Crystal & Space group & System & Functional & Remark & Result \\
\hline
rhombohedral copper scandium oxide & - & Zr_Sc & r2SCAN with HSE06 band edges & further charges may be stable & zero-phonon line (ZPL) for hole capture at q = -1 2.65 eV; reorganisation energy λ for hole capture by a centre of charge -1 0.59 eV; average phonon energy for hole capture in charge state -1 55 meV; lower limit of the Huang-Rhys parameter for hole capture at q = -1 10.7; classical barrier ΔEb for non-radiative hole capture in the -1 charge state 1.78 eV; luminescence band maximum for radiative capture of a hole by the defect with charge -1 2.06 eV \\
alpha-germanium(IV) nitride & - & N_i & r2SCAN with HSE06 band edges & further charges may be stable & luminescence band width at 300 K for capture of a hole by the defect with charge -1 0.69 eV \\
MgIn2SnAs4 & I-42m & Zr on In's site, in the growth that favours it most & r2SCAN+rVV10 with HSE06 band edges & - & formation energy at the VBM for charge state +1 1.01 eV; formation energy at the VBM for charge state 0 1.92 eV \\
Ge0.244Pb0.756Se & Fm-3m, #225 & substitutionally disordered alloy & r2SCAN+rVV10 & The cell didn't keep the structure that is given, since the atoms of one kind of site moved 0.10 Å together, so its values are those of a distorted form & mean Pb–Se bond distance in the given structure 3.07 Å; mean Ge–Se bond distance in the given structure 2.95 Å \\